Compound	Symmetry	Case	Theory	Remark	Result	experimental value
tetragonal La2Ni2In	P4/mbm	under biaxial strain of +3.6% in the (100) plane, other dimensions fixed	PBEsol	-	density of states within about 0.2 eV of the Fermi level 0.751 states/eV per atom; energy relative to the unstrained cell 25.71 meV/atom; mean in-plane stress, positive in tension 4.922 GPa	-
Pb2Ge3C	Cm	at 8 GPa	LDA	-	density of states within about 0.2 eV of the Fermi level 0.103 states/eV per atom	-
LaRh2Ga2	P4/nmm	-	r2SCAN	-	density of states within about 0.2 eV of the Fermi level 0.494 states/eV per atom	-
triclinic CsHg	P-1	-	LDA	-	density of states within about 0.2 eV of the Fermi level 0.691 states/eV per atom	-
LaAu4Ge3	P4/mmm	-	PBEsol	-	density of states within about 0.2 eV of the Fermi level 0.394 states/eV per atom	-
tetragonal Mo3Al4	I4/mmm	-	PBEsol	-	density of states within about 0.2 eV of the Fermi level 0.681 states/eV per atom	-
cubic Ba2HfNbO6	Fm-3m	+1% isotropic strain within the (111) plane	HSE06	-	density of states within about 0.2 eV of the Fermi level 0.179 states/eV per atom	-
trigonal V5TaSiC3	P3m1	-	PBEsol	-	density of states within about 0.2 eV of the Fermi level 0.728 states/eV per atom; spin polarisation near the Fermi level -7.08 %; largest spin moment on one atom 0.332 μB	-
orthorhombic Y2ZnIn	Amm2	-	HSE12	-	density of states within about 0.2 eV of the Fermi level 0.510 states/eV per atom; mean Fermi velocity 4.397 10⁵ m/s	-
tetragonal NbMo7	P4/mmm	20 GPa	WC	-	density of states within about 0.2 eV of the Fermi level 0.525 states/eV per atom	-
rhombohedral Sn2Te3	R-3m	-	MS-B86bl	-	density of states within about 0.2 eV of the Fermi level 0.451 states/eV per atom	-
TaRu	P4/mmm	-	SG4	-	density of states within about 0.2 eV of the Fermi level 0.979 states/eV per atom; mean Fermi velocity 4.925 10⁵ m/s	-
FeB4	Pnnm	+3% biaxial strain in the (001) plane, other dimensions held	r2SCAN+rVV10	-	density of states within about 0.2 eV of the Fermi level 0.383 states/eV per atom	-
rhombohedral Pb2TiBiSe6	R-3	-	HSE06	doubtful: the average over energy may be far from the value at the Fermi level itself, and can even change the other way	density of states within about 0.2 eV of the Fermi level 0.406 states/eV per atom	-
monoclinic Nb2Se3	P2_1/m	-	AM05	-	density of states within about 0.2 eV of the Fermi level 0.513 states/eV per atom	-
tetragonal ordered Au2Te0.5Se2.5	I4/m	using the Ag4TeSe5 cell parameters	AM05	-	density of states within about 0.2 eV of the Fermi level 0.462 states/eV per atom	-
TiHfCN	R3m	-	MS-PBEl	-	density of states within about 0.2 eV of the Fermi level 0.286 states/eV per atom; mean Fermi velocity 6.907 10⁵ m/s	-
tetragonal Fe4Ir	I4/m	-	WC	-	density of states within about 0.2 eV of the Fermi level 0.967 states/eV per atom; spin polarisation near the Fermi level 2.64 %; largest spin moment on one atom 2.419 μB	-
Ta3Sn	Pm-3n	-	r2SCAN+SOC	-	density of states within about 0.2 eV of the Fermi level 1.092 states/eV per atom	-
In2AsP	P4/mmm	+2.25% shear strain between [001] and [110]	PBEsol	-	density of states within about 0.2 eV of the Fermi level 0.561 states/eV per atom; mean Fermi velocity 6.810 10⁵ m/s	-
orthorhombic MoPd5	Cmmm	-	PBEsol	-	density of states within about 0.2 eV of the Fermi level 0.887 states/eV per atom	-
cubic MnCo2Sn	Fm-3m	-	BLYP	-	density of states within about 0.2 eV of the Fermi level 0.305 states/eV per atom; mean Fermi velocity 5.683 10⁵ m/s; spin polarisation near the Fermi level 85.81 %; largest spin moment on one atom 3.107 μB	ordered moment = 3.6 μB (L2_1, for Mn)
tetragonal YHfCoGe2	I-4m2	-	LDA	-	density of states within about 0.2 eV of the Fermi level 0.733 states/eV per atom; largest spin moment on one atom 0.000 μB	-
orthorhombic CeCuIn2	Cmcm	using the CePdIn2 cell parameters	PBEsol	doubtful: the average over energy may be far from the value at the Fermi level itself, and can even change the other way	density of states within about 0.2 eV of the Fermi level 2.976 states/eV per atom	-
cubic UPt2In	Fm-3m	-	r2SCAN	not the ground state	density of states within about 0.2 eV of the Fermi level 1.273 states/eV per atom; mean Fermi velocity 3.045 10⁵ m/s; spin polarisation near the Fermi level 58.84 %; largest spin moment on one atom 2.161 μB	-
rhombohedral Nb2Co3Ir	R-3m	-	r2SCAN	-	density of states within about 0.2 eV of the Fermi level 1.472 states/eV per atom	-
Bi2Se3	R-3m	at 2 GPa	TASK	-	density of states within about 0.2 eV of the Fermi level 0.131 states/eV per atom	-
Ni3Sn	Fm-3m	-	HSEsol	-	density of states within about 0.2 eV of the Fermi level 0.430 states/eV per atom; mean Fermi velocity 7.713 10⁵ m/s	-
orthorhombic Ta3VCo2	Fmm2	+1% strain applied along the [001] axis	optB88-vdW	-	density of states within about 0.2 eV of the Fermi level 0.922 states/eV per atom	-
trigonal IrCo4Ag	P3m1	-	PBEsol	-	density of states within about 0.2 eV of the Fermi level 0.801 states/eV per atom; spin polarisation near the Fermi level -28.26 %; shear modulus (Hill average) 91.69 GPa; Young's modulus (Hill average) 242.2 GPa; elastic constant C11 417.9 GPa; elastic constant C12 177.9 GPa	-
Hf2Ni2SiGe3	Amm2	-	r2SCAN	-	density of states within about 0.2 eV of the Fermi level 0.270 states/eV per atom	-
orthorhombic MoRu2Al6	Fmmm	-	MS0	-	density of states within about 0.2 eV of the Fermi level 0.659 states/eV per atom	-